crystal & case & theory & remark & ¹⁷O quadrupolar coupling constant C_Q [MHz] \\
\hline
glassy InGaZnO$_{4}$ & O atom (bonded to 2 Ga and 1 Zn; 3.49 Å from the defect) at an O vacancy (charge +2; the missing O was bonded to 1 In and 2 Zn; nearest metals In at 2.2 Å, Zn at 2.4 Å, Zn at 2.5 Å, Ga at 2.7 Å and Ga at 2.8 Å) & LAK on r2SCAN geometries & such values missed their lab check; a learned potential made the glass & 5.94 \\